First-principles data

## Sc4Rh2PdSn in R-3m
r²SCAN results
density of states at the Fermi energy including spin-orbit interaction: 0.49 per eV per atom

## KRh2SbAs in I4mm
r²SCAN results
density of states at the Fermi energy including spin-orbit interaction: 0.31 per eV per atom

## Y4CoAu3 in P4/mmm
r²SCAN results
density of states at the Fermi energy including spin-orbit interaction: 0.52 per eV per atom

## Ba2Sr5Bi3O2 in I4/mmm
r2SCAN+rVV10 results
density of states at the Fermi energy including spin-orbit interaction: 0.35 per eV per atom